Calculated properties

Q: What does B2GP-PLYP-D3(BJ)//ωB97X-D3(BJ) give for the gas-phase dissociation CF3OCF=CF2 → CF2CFO + CF3 (parent molecule: perfluoro(methyl vinyl ether)) (remark: not checked against measurements)?
A: The energy required to break the bond at T = 0 K is 2.25 eV.

Q: What does r²SCAN-D4//ωB97X-D3(BJ) give for the gas-phase dissociation Zn(allyl)Cl → Zn(allyl) + Cl (remark: not checked against measurements)?
A: The energy required to break the bond at T = 0 K is 4.48 eV.

Q: What does ωB97M-V//ωB97X-D3(BJ) give for the gas-phase dissociation SiH(NMe2)3 → SiH(NMe2)2 + NMe2 (remark: not checked against measurements)?
A: The energy required to break the bond at T = 0 K is 4.20 eV.

Q: What does B2GP-PLYP-D3(BJ)//ωB97X-D3(BJ) give for the gas-phase dissociation SeMe(SiH3) → SeMe + SiH3 (remark: not checked against measurements)?
A: The energy required to break the bond at T = 0 K is 3.10 eV.